Calculated properties

We ran r2SCAN+rVV10 on rev-vdW-DF2 geometries on an ordered monolayer of the phosphonic acid C12H24F3O3P (R-PO(OH)2 → RPO3H* + ½ H2, R = 12,12,12-trifluorododecyl) on bare Au(111) substrate (2-molecule cell, 3.92 molecules/nm²) (remark: not checked against measurements; without the herringbone reconstruction) and found that its reaction energy per molecule relative to the uncoated surface and gas-phase molecules (negative = favorable) is -1.55 eV and its bare-substrate work function is 5.30 eV.
When an ordered monolayer of the amine C4H11N (R-NH2 → RNH2*, R = butyl) on adsorbate-free wurtzite-structure ZnO(101̄0) (3-molecule cell, 4.47 molecules/nm²) is calculated with r2SCAN+rVV10 on rev-vdW-DF2 geometries (remark: not checked against measurements), the reaction energy per molecule relative to the uncoated surface and gas-phase molecules (negative = favorable) is -1.66 eV.
When an ordered monolayer of the thiol C12H10S (R-SH → RS* + ½ H2, R = biphenyl-4-yl) on bare Rh(111) (4.6 molecules per nm², 2 per cell) is calculated with r2SCAN+rVV10 on rev-vdW-DF2 geometries (remark: not checked against measurements), the reaction energy per molecule relative to the uncoated surface and gas-phase molecules (negative = favorable) is -2.62 eV and the bare-substrate work function is 5.25 eV.
When an ordered monolayer of the thiol C11H22S (R-SH → RS* + H*, R = undec-10-enyl, H* on a surface anion) on unmodified AlN (101̄0) surface (2-molecule cell, 4.32 molecules/nm²) is calculated with optB88-vdW on rev-vdW-DF2 geometries (remark: not checked against measurements), the reaction energy per molecule relative to the uncoated surface and gas-phase molecules (negative = favorable) is -4.18 eV.